Simulation summary

crystal, symmetry, theory, bulk modulus [GPa], observed
MgSiO3, R3c, PBEsol, 233, MgSiO3 (akimotoite): bulk modulus 212 GPa (adiabatic)
VZn3, Fm-3m, HSE06, 88, -
PdAuNiSn2, P3m1, MACE-MPA-0 (machine-learned potential), 101, -
Rh2CdIn, P4/mmm, PET-OMat-S (machine-learned potential), 140, -
Al4GeO8, C2/m, MACE-MPA-0 (machine-learned potential), 169, -
Sc3CuAl3Si2, P-62m, MACE-MPA-0 (machine-learned potential), 101, -
Ga4TeSeS2, R3m, PET-MAD-S 1.6+D3(BJ) (machine-learned potential), 33, -
Mg2SnSe4, I-42m, HSE06, 26, -
half-Heusler ScNiBi, -, PBEsol, 101, -
Ru2CoAl3, P4/mmm, HSE06, 214, -
SrAuZnGa2, I-4m2, PBEsol, 68, -
CoPd7, Fm-3m, EAM (force field), 202, -
TaVMoRu, F-43m, PBEsol, 261, -
PbH2CdO2Cl2, P3m1, PBEsol, 44, -
TaNb2Co6Cu3, Immm, PET-OMat-S (machine-learned potential), 204, -
Mg3ZrRh4, P4/mmm, MACE-MPA-0 (machine-learned potential), 130, -